crystal & symmetry & system & method & remark & result \\
\hline
reaction Ru(dmbd)(CO)3* → Ru(dmbd)(CO)2* + CO* on Al-terminated RuAl(100) precovered with 1.2 dmbd per nm² & - & 1.61 nm² cell, dmbd: 2,3-dimethylbutadiene & harmonic transition-state theory on r²SCAN+rVV10//rev-vdW-DF2 & the same calculation in rev-vdW-DF2 missed its lab check on clean surfaces' barriers; the barrier may be far too high, as the path may not begin at the reactant's lowest pose; the saddle has no imaginary mode on a rigid slab; any barrier to entering the layer is left out; may be too fast, as any rise to the separated fragments isn't counted & log10 of the reactive sticking probability at 300 °C, assuming no blocking by the layer -4.4 \\
the reaction Rh(MeCp)(chd)* → Rh(chd)* + (MeCp)* on Rh(211) precovered with 11.2 H per nm² & - & 1.78 nm² cell, chd: 1,3-cyclohexadiene & RPBE//rev-vdW-DF2 & an adsorbate's ring lies on the surface, and has nearly left its metal; the reactant is unbound in this method, so this means little; the top lies below the separated reactants or products & transition-state energy relative to the adsorbed reactant -0.15 eV \\
step NH$_3$* → NH$_2$* + H* on COD-precovered Ru(0001) (1.3 COD/nm²) & - & 1.59 nm² cell, cod: 1,5-cyclooctadiene & harmonic transition-state theory on optB88-vdW//rev-vdW-DF2 & the same calculation in rev-vdW-DF2 missed its lab check on clean surfaces' barriers; any barrier to entering the layer is left out & log10 of the reactive sticking probability at 300 °C, assuming no blocking by the layer -4.6 \\
Ge & #194 & interstitial Li at the I3 (T2) stacking fault on (0001), charge state +1 & r²SCAN (VASP) & not checked against measurements & ΔE$_{seg}$ (most stable site in or adjacent to the fault, < 0 if bound) 0.025 eV \\
V2AlC & P63/mmc & Pt migration by the vacancy mechanism, on Al's site, paired with a vacancy of Al & optB86b-vdW on r²SCAN geometries & the same calculation in r2SCAN missed its lab check & activation energy for diffusion with a frozen-in vacancy concentration 0.93 eV \\
Mg3CdTe4 & P-43m & Pt on Mg's site, an ordered alloy & HSE06 & - & full width at half maximum of the emission band at 300 K for hole capture at charge -1 0.29 eV \\
a-In-Ga-O (cation ratio In:Ga = 1:2) & - & 15 non-hydroxyl O atoms (those within 4 Å of the defect) at interstitial H (charge +1; as a hydroxyl; nearest metals Ga at 2.4 Å, In at 2.8 Å, Ga at 2.8 Å, In at 3.0 Å and Ga at 3.1 Å) & r2SCAN & not checked against measurements; a learned potential made the glass; without the cell's charged background, about 0.2 eV higher per unit of positive charge & mean initial-state ΔE$_B$(O 1s) relative to the same atoms with no defect 0.09 eV \\
2H-MoS$_2$ (space group P63/mmc) with Si replacing 2.08% of the S atoms (7.7×10²⁰ cm⁻³) & - & bulk layered structure, periodically repeated neutral impurities, r2SCAN+rVV10 lattice of the pure host, spin-orbit coupling not included & HSE06 on r²SCAN+rVV10 geometries & not checked against measurements; the valence band edge is ill-defined & computed VBM-referenced mean energy of the in-gap impurity band (IB) 0.52 eV; computed E$_{bottom}$(in-gap impurity band) − E$_V$ 0.48 eV; computed maximum energy of the in-gap impurity band (IB), referenced to E$_v$ 0.67 eV; electron occupancy of the impurity band in the bandgap 0.0 %; dopant (Si) contribution to the in-gap defect band 24 %; degree of localisation of the in-gap impurity band on the atoms neighbouring Si 24 % \\